First-principles data

Within PBE, AlY$_{3}$ (P6$_{3}$/mmc, #194) is found to have a min. plasma freq. over all directions of 2.77 eV, an ω$_{p}$ (maximum over directions) of 3.20 eV, a root-mean-square band velocity at E$_{F}$ of 2.69 10⁵ m/s, a resistivity scaling figure of merit ρ$_{0}$ × λ of 17.2 10⁻¹⁶ Ω m², a best-axis resistivity scaling figure of merit ρ$_{0}$ × λ of 14.1 10⁻¹⁶ Ω m² and a resistivity × electron MFP, worst axis of 19.3 10⁻¹⁶ Ω m².